DFT results

Crystal; Space group; System; Functional; Remark; Result; experimental value
KEuPt2As2; P-3m1; -; revPBE; -; net magnetic moment 1.09 μB per atom; -
NbMoO₅; No. 107; -; PBEsol; -; density of states within about 0.2 eV of the Fermi level 0.278 states/eV per atom; -
LiBSe2; P3m1; +3% biaxial strain in the (0001) plane; LDA; -; "energy relative to the unstrained cell 12.52 meV/atom; mean in-plane stress, positive in tension 3.732 GPa"; -
Pb2SnTiO6; Amm2; -; SevenNet-0 (machine-learned potential); -; lowest optical phonon at the zone centre (negative if imaginary) 29.69 cm⁻¹; -
SnGe3; P3m1; -; r2SCAN+SOC; -; calculated band gap 0.00 eV; -
layered hexagonal AlN; P63/mmc; at 10 GPa; GW (G0W0 from PBE); -; calculated band gap 5.34 eV; AlN (adamantine, P63mc) at ambient pressure: band gap = 6.2 eV (300 K)
Fe₃NiB₂; No. 63; -; WC; -; "density of states within about 0.4 eV of the Fermi level 0.789 states/eV per atom; spin polarisation near the Fermi level -18.09 %; largest spin moment on one atom 2.002 μB"; -
SnGeSi; Imm2; +3% uniaxial strain along [100]; PBE; doubtful; density of states within about 0.2 eV of the Fermi level 0.070 states/eV per atom; -
Ge₂SbGaTe₅; No. 156; -2% (0001) biaxial strain; rev-vdW-DF2; -; volume 27.8 Å³ per atom; -
PbAl₂ZrO₆; No. 121; -; PBE0; -; calculated band gap 3.75 eV; -
cupric oxide; -; 2D sheet; PBE; -; work function 4.56 eV; -
TaVO5; Pm; at 3 GPa; LDA; -; "lattice constant a 3.705 Å; lattice constant b 3.576 Å; lattice constant c 6.186 Å; density 6.393 g/cm³; mean distance to the nearest neighbour 1.811 Å; shortest distance from O to its first shell of neighbours 1.679 Å"; -
TaWN₂; No. 156; +3% (11-20) biaxial strain; PET-OMat-S (machine-learned potential); -; volume 12.8 Å³ per atom; -
SnSi3; R3m; -; CHGNet 0.3.0 (machine-learned potential); -; lowest optical phonon at the zone centre (negative if imaginary) 52.25 cm⁻¹; -
Ta₂WCN₂; No. 6; +3.6% strain applied along the [001] axis; r2SCAN; -; "longest distance from W to its first shell of neighbours 2.165 Å; mean transverse strain -0.919 %"; -
ordered ZnTe₀.₅S₀.₅; No. 115; -; PET-OMAD-S (machine-learned potential); -; lowest optical phonon at the zone centre (negative if imaginary) 67.77 cm⁻¹; -
Li2NbSbO6; R3; on the lattice of Li2NbBiO6; PBE0@PBE; -; calculated smallest direct gap 5.256 eV; -
cubic Cs3Sb; Fm-3m; -1.2% uniaxial strain along [110]; PBEsol; -; mean electron effective mass 0.17 electron masses; -
Li₂AuSn; No. 216; -; PBEsol; -; "density of states within about 0.2 eV of the Fermi level 0.250 states/eV per atom; mean Fermi velocity 10.61 10⁵ m/s"; -
ordered Hf₀.₅Zr₀.₅O₂; No. 88; -; SevenNet-0+D3(BJ) (machine-learned potential); -; volume 11.3 Å³ per atom; -
bismuth-IV; No. 64; sheared by +5.4% between the [010] and [100] axes; PBE; doubtful: the k-mesh, or the interpolation on it, may be too coarse; density of states within about 0.2 eV of the Fermi level 0.550 states/eV per atom; -
C40 niobium disilicide; -; -1.5% strain applied along the [1-100] axis; PBEsol; -; "density of states within about 0.2 eV of the Fermi level 0.398 states/eV per atom; energy relative to the unstrained cell 3.867 meV/atom; uniaxial stress, positive in tension -5.661 GPa"; -
TiBiFe₂O₆; No. 146; -1% (11-20) biaxial strain; CHGNet 0.3.0 (machine-learned potential); -; "energy relative to the unstrained cell 1.172 meV/atom; mean in-plane stress, positive in tension -1.610 GPa"; -
ordered Sc₀.₅In₀.₅N; No. 141; -; LDA; -; mean electron effective mass 0.33 electron masses; -